DFT results

[r²SCAN+rVV10] bare Cu(100) slab, reaction Hf(NMe2)4 → C8H23HfN4* + H* (by C-H scission; Hf(NMe2)4 = tetrakis(dimethylamido)hafnium) at a full inhibitor layer of butanethiol (bound by BuSH → C4H9S* + ½ H2; 5.9 per nm²), less one molecule per cell,, in-plane cell area 1.01 nm² (remark: the reference layer relaxed to a lower form): q_Bader of the reacting Cu atom at the transition state = 0.19 e, q_Bader of the reacting C atom at the transition state = 0.49 e, q_Bader of the reacting H atom at the transition state = -0.31 e